Calculated properties

r2SCAN run on Ba3TiO5 (I4/mcm) finished: bulk modulus K = 75 GPa
HSE06 with r²SCAN's spin-orbit shift run on HfSSe/WSSe bilayer finished: theoretical bandgap of the bottom layer = 1.90 eV, theoretical bandgap of the top layer = 1.41 eV
r²SCAN+rVV10 with HSE06 band edges run on PdSb2(100) [Pa-3] contact on RbH(100) [Fm-3m], coincidence cell 2 (remark: this method failed a lab check: a barrier's change between two metals on one substrate) finished: n-type SBH = 3.19 eV, p-type SBH = 0.707 eV
r²SCAN+rVV10 run on Fm-3m BaF2(111) on I-42d AgAlTe2(101), fit 2 finished: work of separation per unit area = 0.555 J/m2, shortest interatomic distance across the interface = 1.71 Å, interfacial dipole shift = -1.06 eV
r²SCAN+rVV10 with HSE06 band edges run on NaCl(110) [Fm-3m] deposited on RbPrSe2(10-14) [R-3m], coincidence cell 3 (remark: 4f levels left out) finished: valence band offset ΔE_v (positive if lower in the substrate) = -2.97 eV, conduction band offset ΔE_c (positive if lower in the substrate) = 1.20 eV
a dielectric-dependent hybrid+SOC run on PbTiO3/CaHfO3 interface on a (001) SrZr0.25Ti0.75O3 substrate (remark: this method failed a lab check: barrier for electrons) finished: conduction band offset ΔE_c (positive if lower in the first layer) = 2.86 eV
r²SCAN+rVV10 run on AgBr(100) [Fm-3m] on CuScO2(11-20) [P63/mmc] finished: work of separation per unit area = 0.829 J/m2, shortest interatomic distance across the interface = 2.52 Å, interfacial dipole shift = 0.877 eV
r²SCAN+rVV10 with HSE06 band edges run on P4/nmm LaOF(100) on P21/c LaTaO4(100) finished: valence band offset ΔE_v (positive if lower in the substrate) = 0.217 eV, conduction band offset ΔE_c (positive if lower in the substrate) = 1.61 eV